Simulation summary

Pb2FeMoO6 in I4/m, #87 / mBEEF / average DOS within approximately ±0.2 eV of the Fermi level: 0.207 states/eV per atom / spin polarisation near the Fermi level: -100 % / highest spin moment of any atom: 3.944 Bohr magnetons
Fe3Pt5CoNi in Pm, #6 / PBEsol / length of lattice vector a: 5.993 Å / lattice constant b: 3.671 Å / length of lattice vector c: 6.008 Å / calculated density: 15.84 g/cm^3 / mean nearest-neighbour distance: 2.624 Å / conventional unit-cell parameter β: 90.05 degrees
V3Se2Te4 in P-6m2, #187 / HSE06 (remark: doubtful: it includes the strain energy of another functional's geometry) / ΔHf: -0.58 eV per atom
Zr5CrN6 in C2/m, #12 / HSEsol (remark: not the ground state) / calculated E_gap: 0.00 eV
RuCoAl in Cmcm, #63 / MACE-MPA-0 (machine-learned potential) / volume: 13.0 A^3/atom
Nb3Co4Al in P4/mmm, #123 / SCAN / average DOS within approximately ±0.2 eV of the Fermi level: 0.537 states/eV per atom
Ta2Pd2AlIn in P-4m2, #115 / HSE06 / calculated density: 10.53 g/cm^3 / mean nearest-neighbour distance: 2.624 Å / length of lattice vector a: 4.305 Å / length of lattice vector c: 6.097 Å / average distance from the Pd site to its 8 nearest neighbors: 2.638 Å
B1 LiH / WC / isotropic Poisson ratio (VRH): 0.068 / speed of sound (longitudinal, polycrystalline): 11.02 km/s / vt (polycrystal): 7.504 km/s / elastic Debye temperature θD: 1216 K [observed: Poisson's ratio = 0.086 (polycrystal, 298 K, 7Li isotope, ultrasound), longitudinal speed of sound = 10.05 km/s (polycrystal, 298 K, 7Li isotope, ultrasound), transverse speed of sound = 6.83 km/s (polycrystal, 298 K, 7Li isotope, Voigt average of single-crystal constants, ultrasound), Debye temperature = 936 K (0 to 298 K, calorimetric, average over temperature range)]